Compound, Space group, Theory, Bulk modulus [GPa]
Cs1 K2, Fd3̄m, DFT (PBEsol), 3